DFT results

| formula | system | theory | remark | work function (WF) [eV] | shift in work function (ΔΦ) caused by the surface modification [eV] |
|---|---|---|---|---|---|
| initially bare W(100), after adsorbing 30.0 F per nm² | 0.80 nm² cell | r²SCAN+rVV10 | a rebuilt layer, which a real surface needn't reach; r2SCAN+rVV10's magnetism here may be an artefact; this method missed its lab check on level shifts | 5.57 | 1.14 |